According to ωB97X-D3(BJ), gaseous Ti(OMe)4⁺ (doublet, cation of: tetramethoxotitanium) has a Hirshfeld charge on Ti of 0.73 e, a Hirshfeld charge of the least positive methoxo (OCH₃) ligand of -0.05 e, a maximum Hirshfeld charge among the OMe ligands of 0.36 e, a Hirshfeld spin density on Ti of -0.01, a minimum Hirshfeld spin on an individual OCH₃ fragment of 0.01 and a highest Hirshfeld spin population on any one OMe ligand of 0.95.
According to ωB97X-D3(BJ), gaseous TiEt (name: ethyltitanium) has a Hirshfeld charge on Ti of 0.26 e, a net Hirshfeld charge on the Et ligand of -0.27 e, a Hirshfeld spin density on Ti of 2.94 and a Hirshfeld spin density on the ethyl group of 0.06.
At the ωB97X-D3(BJ) level, gaseous Ti(OH)⁻ (triplet, anion of: hydroxotitanium) shows a Hirshfeld charge on Ti of -0.63 e, a total Hirshfeld charge on the hydroxido ligand of -0.37 e, a Hirshfeld spin density on Ti of 1.97 and a Hirshfeld spin on the coordinated OH group of 0.03.
At the ωB97X-D3(BJ) level, gaseous TiClI⁻ (quartet, anion of: chloroiodotitanium) (remark: a ground state's spin is unsure) shows a Hirshfeld charge on Ti of -0.11 e, a Hirshfeld charge on Cl of -0.44 e, a Hirshfeld charge on I of -0.46 e, a Hirshfeld spin density on Ti of 2.86, a Hirshfeld spin density on Cl of 0.06 and a Hirshfeld spin density on I of 0.08.
At the ωB97X-D3(BJ) level, gaseous Ti(SiH3)Cl3⁻ (doublet, anion of: trichloro(silyl)titanium) shows a Hirshfeld charge on Ti of 0.21 e, a Hirshfeld partial charge on the silyl ligand of -0.31 e, a min. signed Hirshfeld charge on one Cl atom of -0.31 e, a maximum Cl partial atomic charge (Hirshfeld) of -0.28 e, a Hirshfeld spin density on Ti of 0.91 and a Hirshfeld spin population (N_α − N_β) of the SiH₃ moiety of 0.01.
At the ωB97X-D3(BJ) level, gaseous TiBr2⁻ (quartet, anion of: titanium dibromide) (remark: a ground state's spin is unsure) shows a Hirshfeld charge on Ti of -0.11 e, a q_Hirshfeld per Br atom of -0.45 e, a Hirshfeld spin density on Ti of 2.86 and a Hirshfeld ρ_s per Br atom of 0.07.
According to ωB97X-D3(BJ), gaseous TiCl(OMe) (name: chloro(methoxo)titanium) has a Hirshfeld charge on Ti of 0.50 e, a Hirshfeld charge on Cl of -0.29 e, a net Hirshfeld charge on the methoxide ligand of -0.21 e, a Hirshfeld spin density on Ti of 1.97, a Hirshfeld spin density on Cl of 0.02 and a Hirshfeld α − β electron population of the CH3O fragment of 0.02.
At the ωB97X-D3(BJ) level, gaseous TiEtCl2 (name: dichloro(ethyl)titanium) shows a Hirshfeld charge on Ti of 0.44 e, a net Hirshfeld charge on the Et ligand of -0.01 e, a q_Hirshfeld per Cl atom of -0.21 e, a Hirshfeld spin density on Ti of 0.95, a Hirshfeld spin density on the ethyl group of 0.04 and a Hirshfeld ρ_s per Cl atom of 0.00.
According to ωB97X-D3(BJ), gaseous TiCl3(NEt2)⁻ (doublet, anion of: trichloro(diethylamido)titanium) has a Hirshfeld charge on Ti of 0.30 e, a q_Hirshfeld per Cl atom of -0.34 e, a Hirshfeld partial charge on the diethylamino group of -0.27 e, a Hirshfeld spin density on Ti of 0.90, a Hirshfeld ρ_s per Cl atom of 0.03 and a spin population on the NEt₂ group from Hirshfeld partitioning of 0.02.
According to ωB97X-D3(BJ), gaseous TiF4(NMe3)⁻ (doublet, anion of: tetrafluoro(trimethylamine)titanium) has a Hirshfeld charge on Ti of 0.39 e, a min. signed Hirshfeld charge on one F atom of -0.39 e, a maximum F partial atomic charge (Hirshfeld) of -0.34 e, a Hirshfeld charge on the trimethylamine ligand of 0.03 e, a Hirshfeld spin density on Ti of 0.89 and a minimum F atomic spin population (Hirshfeld) of 0.01.
According to ωB97X-D3(BJ), gaseous TiCl2(NH2)⁻ (triplet, anion of: amidodichlorotitanium) has a Hirshfeld charge on Ti of 0.15 e, a q_Hirshfeld per Cl atom of -0.41 e, a total Hirshfeld charge of the coordinated NH2 group of -0.33 e, a Hirshfeld spin density on Ti of 1.88, a Hirshfeld ρ_s per Cl atom of 0.03 and a Hirshfeld spin on NH2 of 0.06.
At the ωB97X-D3(BJ) level, gaseous Ti(OtBu)⁻ (triplet, anion of: (tert-butoxo)titanium) shows a Hirshfeld charge on Ti of -0.56 e, a Hirshfeld (stockholder) charge of the t-butoxy moiety of -0.44 e, a Hirshfeld spin density on Ti of 1.96 and a net spin population on the t-butoxy moiety from Hirshfeld partitioning of 0.04.
At the ωB97X-D3(BJ) level, gaseous Ti(NMe2)4 (name: tetrakis(dimethylamido)titanium (TDMAT)) shows a Hirshfeld charge on Ti of 0.51 e and a Hirshfeld group charge per coordinated dimethylamide of -0.13 e.
According to ωB97X-D3(BJ), gaseous TiCp2Me2⁻ (doublet, anion of: bis(cyclopentadienyl)dimethyltitanium) has a Hirshfeld charge on Ti of 0.26 e, a least positive Hirshfeld charge on one cyclopentadienyl ligand of -0.30 e, a most positive Hirshfeld charge on one cyclopentadienyl ligand of -0.29 e, a Hirshfeld partial charge on each Me ligand of -0.34 e, a Hirshfeld spin density on Ti of 0.84 and a Hirshfeld spin population on each cyclopentadienyl ligand of 0.06.
According to ωB97X-D3(BJ), gaseous TiF3⁻ (singlet, anion of: titanium trifluoride) has a Hirshfeld charge on Ti of 0.09 e and a q_Hirshfeld per F atom of -0.37 e.
At the ωB97X-D3(BJ) level, gaseous TiH3Cl⁻ (doublet, anion of: chlorotrihydridotitanium) shows a Hirshfeld charge on Ti of 0.10 e, a q_Hirshfeld per H atom of -0.24 e, a Hirshfeld charge on Cl of -0.37 e, a Hirshfeld spin density on Ti of 0.97, a Hirshfeld ρ_s per H atom of 0.01 and a Hirshfeld spin density on Cl of 0.02.